Calculations on a slab model of the tetragonal ZrO2 (101) surface (P42/nmc, free-standing, 6 cation layers) (Miller indices referred to the 3.6 × 3.6 × 5.2 Å cell, unpassivated, 1 Y_Zr + 1 H_i per 45 Å² surface cell, dopants in the outermost cation layer) with LDA on r2SCAN+rVV10 geometries (remark: not checked against measurements) yield a solution energy (taking up bixbyite Y2O3 and H2O and giving off monoclinic ZrO2) of -1.961 eV per Y and a change on doping in the vacuum-level step (face near the dopants minus far face) of -1.26 eV. Calculations on a slab model of the orthorhombic Pca21 HfO2 (111) surface (free-standing, 6 cation layers) (polar axis c, each 1 by 2 cell of 90 Å² takes up 2 OH⁻ on the positive face and as many H⁺ on the negative, and has 1 O vacancy plus mid-film doping with 2 Y for Hf) with r2SCAN on r2SCAN+rVV10 geometries (remark: not checked against measurements) yield a solution energy (taking up bixbyite Y2O3 and giving off monoclinic HfO2) of 0.616 eV per Y.